non-crystalline InGaZnO4 formed by cooling at 270 kelvin per picosecond, Ga atom (bonded to 5 O; 2.28 Å from the defect) at interstitial H (charge -1; as a hydroxyl; nearest metals Ga at 2.3 Å, Ga at 2.3 Å, Zn at 2.4 Å, Zn at 2.5 Å and In at 3.2 Å)
functional: LAK on r2SCAN geometries
remark: such values missed their lab check; a learned potential made the glass; metals trap two of the electrons, and in HSE06 such forms are almost never as stable as charge +1; includes a lasting rearrangement of the glass
⁷¹Ga NMR quadrupolar coupling parameter C_Q: -13.6 MHz